Computed values

compound; symmetry; system; theory; remark; result
zircon (ZrSiO4); -; (La_Zr–V_O) defect complex, charge +2, spin 1/2, about C1 symmetry, nucleus: Si with 4 O at 1.60 to 1.65 Å, 1.65 Å from the atom with the most spin; HSE06 hybrid DFT; "the defect's images may have set the spin's place; the isotropic part lacks core polarization"; "isotropic ²⁹Si hyperfine coupling a 25.7 MHz; axial ²⁹Si hyperfine coupling b (A∥ = a + 2b) -0.91 MHz"
otherwise bare amorphous InGaZnO4 slab carrying 6.0 adsorbed HBr per nm²; -; 1.16 nm² cell; r2SCAN+rVV10; "a rebuilt layer, which a real surface needn't reach; one patch of a glass that a learned potential made"; number of broken back bonds in the cell 8
HfO2(001) (monoclinic phase, bare surface); -; etch step Cl2(g) → Cl (on 1 Hf and 1 O) + Cl (on 2 Hf), with the surface's Hf-O formed, and Hf-O parted (Cl2 breaking its Cl-Cl bond), 1.06 nm² cell; ωB97M-V//r2SCAN+rVV10; "not checked against measurements; a barrierless path may exist; a higher saddle may lie on the way; the saddle covers only a later part of the step; the saddle covers only part of the step; the saddle may be that of another motion; the surface is metastable, as it has a lower form"; reverse barrier 0.44 eV
V2AlC; P63/mmc; Os diffusion via vacancies, on Al's site, paired with a vacancy of Al; r2SCAN meta-GGA; this method missed its lab check; activation energy of diffusion at a fixed vacancy concentration 1.38 eV
gas-phase protolysis Pt(MeCp)(CH3)3 + CH3C(O)OH → Pt(CH3C(O)O)(MeCp)(CH3)2 + CH4; -; -; ωB97X-D3(BJ); -; "Pt-C distance (reacting bond in the first reactant) 2.05 Å; Pt-C Mayer bond order (reacting bond in the first reactant) 0.95; Hirshfeld charge on the Pt in the first reactant 0.49 e; H-O distance (reacting bond in the second reactant) 0.97 Å; H-O Mayer bond order (reacting bond in the second reactant) 0.95"
antiferrodistortive SrTiO3; -; Mn_Ti, charge -1, spin 2, about C1 symmetry, nucleus: O with 1 Ti at 1.83 Å, 1 Mn at 2.09 Å and 4 Sr at 2.65 to 2.82 Å, 2.09 Å from the atom with the most spin, mean of 2 alike; HSE06 hybrid DFT; some of the distortion may be the host's own; "isotropic ¹⁷O hyperfine coupling a -16.3 MHz; axial ¹⁷O hyperfine coupling b (A∥ = a + 2b) -1.84 MHz; quadrupole coupling eQVzz/h of ¹⁷O -0.42 MHz; field-gradient asymmetry η 0.40; net spin on the atom (in its Voronoi cell) 0.060 electrons; net s spin on the atom (in its PAW sphere) 0.007 electrons"
gas-phase dissociative electron attachment e⁻ + Ti(C5Me5)H3 → TiH3 + C5Me5⁻; -; -; B2GP-PLYP-D3(BJ)//ωB97X-D3(BJ); not checked against measurements; thermochemical threshold energy at 0 K 2.95 eV
a-InGaO (In:Ga = 3:1); -; "hydroxyl's H at interstitial H (charge -1; with two electrons trapped on metals)"; r2SCAN meta-GGA; "such values missed their lab check, which had only other elements; a learned potential made the glass; most sites may ionize in a larger cell; some sites aren't minima in HSE06; some sites include a lasting rearrangement of the glass; most sites are probably less stable than at charge +1"; "size of the quadrupole coupling C_Q of ²H (mean over the 9 sites where its O is bonded to 3 In) 0.201 MHz; size of the quadrupole coupling C_Q of ²H (mean over the 4 sites where its O is bonded to 1 In and 1 Ga) 0.211 MHz"
Ti(N(CH3)2)2Cl2 adsorbed on Al-terminated Al3Ti(110) precovered with 17.1 H per nm²; -; 1.4 nm² cell; optB88-vdW//rev-vdW-DF2; "the same calculation in rev-vdW-DF2 missed its lab check on clean surfaces; the layer rearranges into a higher form than its reference, and a lower one may exist; the search may have missed a lower arrangement of the layer"; "adsorption energy (negative if bound) -1.53 eV; change in adsorption energy from the clean surface (positive if weaker) 0.71 eV"
Y2O3; Ia-3; bixbyite-type structure, in shear on (011) along [100], other stresses relaxed; GGA-PBEsol; "the same calculation in r2SCAN missed its lab check; earlier instabilities weren't tested"; ideal shear strength (first peak of the true stress) 13.8 GPa
initially clean asymmetric-dimer Si(100)-p(2×2) with Cl added to a coverage of 10.2 × 10¹⁴ atoms/cm²; -; recoil ejection of Si from the surface, kick along the outward normal to the Si atom and not to its ligands, which has 1 Si-Si and 3 Si-Cl bonds to the surface or its ligands and lies 1.03 Å below the highest atom, 1.18 nm² cell at 0 K; r2SCAN molecular dynamics; "this method missed its lab check on differences between elements' cohesive energies; it passes close to another atom; from the kinematics of one elastic head-on hit from behind, so not a sputtering threshold"; "minimum He ion energy to give the threshold recoil 9.69 eV; minimum Ne ion energy to give the threshold recoil 4.35 eV; minimum Ar ion energy to give the threshold recoil 4.36 eV; minimum Kr ion energy to give the threshold recoil 5.63 eV; minimum Xe ion energy to give the threshold recoil 7.29 eV; minimum electron energy to give the threshold recoil 51.6 keV"
a-GaZnO (Ga:Zn = 1:1); -; "Ga atom (bonded to 4 O; 3.02 Å from the defect) at interstitial H (charge +1; as a hydroxyl; nearest metals Zn at 2.4 Å, Zn at 2.4 Å, Zn at 2.4 Å, Zn at 2.7 Å and Ga at 2.7 Å)"; r2SCAN meta-GGA; "not checked against measurements; a learned potential made the glass; without the cell's charged background, about 0.2 eV higher per unit of positive charge; with the core hole its sign may differ"; "initial-state Ga 1s binding-energy shift (relative to its element's mean in the defect-free film) 0.14 eV; initial-state Ga 1s binding-energy shift (relative to the same atom without the defect) 0.02 eV"